DFT results

Within transition-state theory on r2SCAN+rVV10, the reaction Cr(CO)6 → Cr(CO)5* + CO (neutral ligand's displacement) on α-cristobalite SiO2(101) with 4.9 single silanols per nm² (1.63 nm² cell) (remark: not checked against measurements) is found to have a log10(k/s⁻¹) from the adsorbed state at 300 °C of -0.7 and a log10(k/s⁻¹) from the adsorbed state at 400 °C of 1.5.
The reaction N-SiH(NH2)(NMe2)* + NH3 → N-SiH(NH2)2* + HNMe2 (co-reactant's ligand exchange; following N-H* + SiH(NMe2)3 → N-SiH(NMe2)2* + HNMe2 and then N-SiH(NMe2)2* + NH3 → N-SiH(NH2)(NMe2)* + HNMe2; the grafted Si is bonded to one NH of the surface) on β-Si$_{3}$N$_{4}$(0001) surface with 6.0 NH$_{2}$/nm² and 6.0 NH/nm² (in-plane supercell area of 1.50 nm²) was studied in transition-state theory on rev-vdW-DF2//r2SCAN+rVV10 (remark: r2SCAN+rVV10 missed its lab check on barriers), where its log10(k/s⁻¹) from the adsorbed state at 300 °C equals -0.1 and its log10(k/s⁻¹) from the adsorbed state at 400 °C equals 1.5.